First-principles data

r²SCAN ΔSCF on HSE06 geometries predicts that an O atom (bonded to 1 H at 1.01 Å, 1 Al at 1.88 Å and 2 Hf at 2.33 to 2.47 Å; bonded to the added H; 1.1 Å into the amorphous HfO2 from the interface) at interstitial H (charge +1; 0.7 Å into the amorphous HfO2 from the interface) in a stack of bilayer of a-HfO2 on top of a-Al2O3 (remark: atoms' shifts narrowly missed their lab check; one small model of the interface; includes a wider rearrangement of the stack) has a core-level O 1s binding-energy shift (relative to the same atom without the defect) of 1.56 eV. PBEsol ΔSCF on r²SCAN+rVV10 geometries gives an O atom (bonded to H and C) of intact adsorbed acetic acid on bare Pd(111) (coverage 0.95 per nm²) (remark: not checked against measurements) a core-level O 1s binding-energy shift (relative to O bonded to H and C in gaseous AcOH, after adding the adsorbate-free surface's work function) of -1.89 eV. HSE06 ΔSCF on r²SCAN geometries gives the Zn_Al-C_O associate in sapphire (aluminium oxide) (charge +1, atom: O with 1 C at 1.57 Å, 2 Al at 1.84 to 1.94 Å and 1 Zn at 2.23 Å, 1.6 Å from the defect) (remark: such values missed their lab check) a core-level O 1s binding-energy shift (relative to the perfect crystal) of 1.38 eV. LAK ΔSCF on r²SCAN geometries gives the O atom (of those within 4 Å) whose 1s level changes most at an O vacancy (charge +2) in amorphous oxide with a metal composition of In:Ga:Zn = 10:1:1 (remark: not checked against measurements; a learned potential made the glass; without the cell's charged background, about 0.2 eV higher per unit of positive charge; some sites aren't minima in HSE06; some sites include a lasting rearrangement of the glass) a core-level O 1s binding-energy shift (relative to its element's mean in the defect-free film, mean over 33 sites) of 0.30 eV, a core-level O 1s binding-energy shift (relative to its element's mean in the defect-free film, lowest of 33 sites) of -1.03 eV, a core-level O 1s binding-energy shift (relative to its element's mean in the defect-free film, highest of 33 sites) of 1.16 eV, a core-level O 1s binding-energy shift (relative to its element's mean in the defect-free film, mean over the 3 sites where it's bonded to 2 In, 1 Ga and 1 Zn) of 0.45 eV, a core-level O 1s binding-energy shift (relative to its element's mean in the defect-free film, mean over the 6 sites where it's bonded to 3 In) of 0.11 eV and a core-level O 1s binding-energy shift (relative to its element's mean in the defect-free film, mean over the 8 sites where it's bonded to 3 In and 1 Zn) of 0.36 eV. r²SCAN ΔSCF predicts that an O atom (of a hydroxyl; neighbours Zn at 1.96 Å (which has 4 O), Zn at 2.01 Å (4 O), In at 2.28 Å (6 O); H at 0.981 Å; 0.98 Å from the defect) at interstitial H (charge +1; as a hydroxyl; nearest metals Zn at 2.5 Å, Zn at 2.5 Å, Ga at 2.5 Å, In at 2.7 Å and In at 3.2 Å) in amorphous oxide with a metal composition of In:Ga:Zn = 2:1:2 (remark: a learned potential made the glass; without the cell's charged background, about 0.2 eV higher per unit of positive charge) has a core-level O 1s binding-energy shift (relative to its element's mean in the defect-free film) of 1.89 eV. PBEsol ΔSCF on r²SCAN+rVV10 geometries predicts that an O atom (in C4H12O4Ti; bonded to C and Ti; O-C 1.40 Å, O-Ti 1.81 Å; one of 2 alike) of reacted Ti(OMe)4 (turned into C4H12ClO4Ti (with Cl from the slab, on Si)) on Si(100)-(2×1), with one Cl on each dimer atom (coverage 0.85 per nm²) (remark: not checked against measurements; other products may be lower) has a core-level O 1s binding-energy shift (relative to O bonded to C and Ti in gaseous Ti(OMe)4) of -0.44 eV. HSE06 ΔSCF on r²SCAN geometries gives an O atom (of a hydroxyl; neighbours Ga at 1.91 Å (which has 5 O), Zn at 2.07 Å (5 O); H at 0.971 Å; 0.97 Å from the defect) at interstitial H (charge +1; as a hydroxyl; nearest metals Ga at 2.3 Å, Ga at 2.4 Å, Zn at 2.5 Å, Zn at 2.9 Å and Ga at 3.1 Å) in amorphous oxide with a metal composition of In:Ga:Zn = 1:3:2 (remark: a learned potential made the glass; includes a lasting rearrangement of the glass; without the cell's charged background, about 0.2 eV higher per unit of positive charge) a core-level O 1s binding-energy shift (relative to its element's mean in the defect-free film) of 0.68 eV. HSE06 ΔSCF on r²SCAN geometries predicts that an O atom (neighbours Zn at 1.93 Å (which has 4 O), Zn at 2.01 Å (3 O), Zn at 2.07 Å (4 O), In at 2.21 Å (6 O); 3.2 Å from the defect) at interstitial H (charge -1; as H on metal; nearest metals Zn at 1.7 Å, Zn at 1.9 Å, Zn at 2.5 Å, Zn at 2.8 Å and Zn at 3.1 Å) in amorphous oxide with a metal composition of In:Ga:Zn = 2:1:3 (remark: not checked against measurements; a learned potential made the glass; usually not the lowest form at this charge; includes a lasting rearrangement of the glass; without the cell's charged background, about 0.2 eV higher per unit of positive charge) has a core-level O 1s binding-energy shift (relative to its element's mean in the defect-free film) of -0.13 eV.